Calculated properties

## oxidative reaction of H2O2 with the Ge–H bond of GeH(SiH3)2–H (a molecular model of SiGe) in aqueous medium, 3 additional explicit water molecules, 1 M etchant, single-step oxidation
LC-ωPBE-D3(BJ)/SMD//B3LYP-D4 results
remark: this method missed its lab check; B3LYP-D4 and ωB97M-V disagree, so the saddle may be misplaced; ωB97M-V's barriers for Ge and SiGe are far above those from measured etch rates
Gibbs energy barrier at 25 °C (largest rise from the reactants or any minimum reached first): 185.9 kJ/mol
log10 of the Eyring rate per bond in s⁻¹ (25 °C, 1 mol/L of etchant): -19.8

## SiO2/Si3N4 (model 2), Si atom (bonded to 4 N at 1.71 to 1.78 Å; 5.1 Å into the amorphous Si3N4 from the interface) in a stack
HSE06 results
remark: one small model of the interface
intrinsic-atomic-orbital (IAO) charge of Si (ground state): 1.47 e

## α-quartz SiO2(0001) with 9.7 geminal silanols per nm², ordered monolayer of the aminosilane C6H17NSi (O-H* + R-SiMe2(NMe2) → O-SiMe2R* + HNMe2, R = ethyl), 2.44 molecules per nm², 2 per cell
rev-vdW-DF2 results
remark: this kind of calculation missed its lab check; such changes were mostly too negative
change in work function on coating (the step in the vacuum level, with no band bending): -1.01 eV

## isolated Fe⁰–Pt⁰ atom pair, lowest potential curve found, separated-atom asymptote set to zero
scalar-relativistic CCSD(T) results
remark: not checked against measurements; lacks spin-orbit coupling, which matters here; less sure, as one determinant describes the pair poorly
interaction energy (1.6 Å apart): 6.091 eV
interaction energy (1.8 Å apart): -0.027 eV
interaction energy (2 Å apart): -2.215 eV

## the gas-phase oxidative addition Fe(CO)4 + H2 → FeH2(CO)4
CCSD(T)//ωB97X-D3(BJ) results
remark: the same calculation in ωB97M-V missed its lab check on activation energies; its basis overbinds saddles with such heavy atoms, so the barrier is probably too low
transition-state enthalpy at 298 K (relative to the separated reactants, singlet path, step 2 of 2): -87.8 kJ/mol

## clean (111) surface of platinum, MoO2Cl2 adsorbed on a full inhibitor layer of (dimethylamino)trimethylsilane (bound by SiMe3(NMe2) → SiC5H14N* + ½ H2; 1.8 per nm²), A = 1.67 nm² per cell
optB88-vdW//r2SCAN+rVV10 results
remark: not checked against measurements
molecular adsorption energy (negative if bound): -0.73 eV

## Mo(110)-(2×1) with 0.5 ML of O in threefold hollow sites, surface Mo atom (bonded to H, 2 O and 10 Mo; 1.1 Å below the adsorbate-free surface's top heavy atom) beside reacted B2H6 (split into B2H5 (on Mo and O) and H (on Mo)), surface coverage 0.89 nm⁻²
PBEsol ΔSCF on r2SCAN+rVV10 geometries results
remark: its lab check passed, but had no case like this; other products may be lower
core-level Mo 3d5/2 binding energy (from the Fermi level, calibrated to one measured line): 228.25 eV
core-level Mo 3d5/2 binding-energy shift (relative to the substrate's own line): 0.35 eV

## a free-standing (112) film of 3 cation layers cut from anatase (I41/amd) TiO2, bare
HSE06 on r2SCAN+rVV10 geometries results
remark: not checked against measurements; these methods wrongly put other TiO2 phases below rutile
energy relative to the bulk rutile (P42/mnm) phase: 417.1 meV per cation
energy of the crystal that it was cut from relative to the bulk rutile (P42/mnm) phase: -91.7 meV per cation

## gaseous SO2F2, name: sulfuryl fluoride
CCSD(T)//ωB97X-D3(BJ) results
remark: not checked against measurements
vertical ionization energy: 13.57 eV
adiabatic ionization energy: 12.97 eV
anion vertical detachment energy: 4.11 eV

## O-site N dopant in low-density a-InGaZnO4 (5.24 g/cc), EF at the CB minimum, chemical potentials set to half the N2 and O2 energies, oxygen site previously 1.83 Å from Ga, 1.98 Å from Zn and 2.05 Å from In
HISS results
remark: a learned potential made the glass; not checked against measurements, and a related check on crystals missed; a single hole may be bound too weakly; one site in one model
formation energy (charge 0): 4.68 eV

## free-standing (100) film of 4 cation layers cut from body-centred tetragonal (P42/mnm) AlN, indices in the a, b, c = 5.3, 5.3, 3.1 Å setting, adsorbate-free
one-shot HSE06 on r2SCAN+rVV10 orbitals and geometries results
remark: this method missed its lab check; the k-mesh can miss a band edge
ionisation energy (from the bulk band edge, mean of both faces): 6.74 eV

## hexagonal Ni2La2I [P-6m2], r²SCAN geometry
PBEsol + Boltzmann transport with a constant relaxation time results
remark: the same calculation in r2SCAN missed its lab check on Hall coefficients for a constant mean free path; without dispersion, so weakly bound layers or chains may lie too far apart; the mean Hall coefficient's sign depends on the scattering that is assumed; so anisotropic that a polycrystal's value can lie far from the mean
ordinary weak-field Hall coefficient at 295 K (negative if electron-like) (field along a): -1.49 ×10⁻¹⁰ m³/C
ordinary weak-field Hall coefficient at 295 K (negative if electron-like) (field along c): 10.7 ×10⁻¹⁰ m³/C
ordinary weak-field Hall coefficient at 295 K (negative if electron-like) (averaged over directions): 2.57 ×10⁻¹⁰ m³/C

## dissociative electron attachment to gas-phase MoFCl2 yielding MoFCl⁻ + Cl
B2GP-PLYP-D3(BJ)//ωB97X-D3(BJ) results
remark: not checked against measurements
thermochemical threshold energy at 0 K: 2.19 eV

## the gas-phase dissociative ionization e⁻ + HfBr3 → HfBr2⁺ + Br + 2 e⁻
r2SCAN-D4//ωB97X-D3(BJ) results
remark: not checked against measurements
thermochemical threshold energy at 0 K: 11.98 eV

## (221)-oriented cubic Ir surface [Fm-3m], non-reconstructed, misoriented from the (111) plane
PBEsol results
remark: not checked against measurements
surface energy: 3.05 J/m2

## isolated Li⁰–Cr⁰ atom pair, lowest potential curve found, separated-atom asymptote set to zero
scalar-relativistic PBE0 results
remark: not checked against measurements
interaction energy (1.3 Å apart): 5.998 eV
interaction energy (1.4 Å apart): 4.247 eV
interaction energy (1.5 Å apart): 2.996 eV
interaction energy (1.6 Å apart): 2.060 eV
interaction energy (1.8 Å apart): 0.777 eV
interaction energy (2 Å apart): 0.003 eV

## HN(CH3)2/CoSi2(110) with mixed Co/Si termination
detailed balance with unit sticking on rev-vdW-DF2 results
remark: this method missed its lab check on binding energies
log10 of the desorption rate constant in s⁻¹ (200 °C): 5.0
log10 of the desorption rate constant in s⁻¹ (300 °C): 7.1
log10 of the desorption rate constant in s⁻¹ (400 °C): 8.5

## gas-phase dissociative ionization e⁻ + AlMe2 → AlMe + CH3⁺ + 2 e⁻
CCSD(T)//ωB97X-D3(BJ) results
remark: not checked against measurements
thermochemical threshold energy at 0 K: 11.62 eV

## gas-phase reaction SiH3(OH) → SiH2(OH) + H
ωB97M-V//PBE0-D3(BJ) results
bond dissociation enthalpy at 298 K: 389.4 kJ/mol
Gibbs energy of reaction at 298 K and 1 bar: 353 kJ/mol
Gibbs energy of reaction at 500 K and 1 bar: 328 kJ/mol
Gibbs energy of reaction at 700 K and 1 bar: 302 kJ/mol

## wurtzite Al0.67Sc0.33N with Ga on 8.33% of the cation sites, (0001) film at 0% biaxial strain, one quasi-random Al28Sc16Ga4N48 cell
LDA results
remark: the same calculation in HSE06 missed its lab check
calculated band gap (counting any defect levels): 3.17 eV

## CO* on O-precovered Ru(10-15), 8.9 O nm⁻², in-plane cell area 1.35 nm²
r2SCAN+rVV10//rev-vdW-DF2 results
remark: the same calculation in rev-vdW-DF2 missed its lab check on clean surfaces; the search may have missed a lower arrangement of the layer
adsorption energy (negative if bound): -1.65 eV
change in adsorption energy from the clean surface (positive if weaker): 0.75 eV

## hexagonal Ti [P63/mmc], F interstitial (F_{i}), ground-state configuration, F adjacent to 6 Ti, F2 gas as the F reservoir
RPBE on rescaled r2SCAN geometries results
remark: not checked against measurements
solution energy (without zero-point energy): -3.07 eV
solution energy (with zero-point energy from r2SCAN): -3.03 eV

## a 4-atom Pt cluster on Co(0001), lowest flat-lying form
RPBE results
shortest Pt-Pt distance within the cluster: 2.61 Å
shortest distance to a surface Co atom: 2.41 Å
net Bader charge on the cluster: -1.48 e
net Hirshfeld spin moment on the cluster: 1.9 μB
adhesion energy against the free cluster frozen in this shape (positive if bound): 10.39 eV

## gaseous GeMe(vinyl)⁻, doublet, anion of: methyl(vinyl)germanium
ωB97X-D3(BJ) results
shortest Ge-C distance (center to ligand): 1.981 Å
longest Ge-C distance (center to ligand): 2.044 Å
C-Ge-C angle: 97 degrees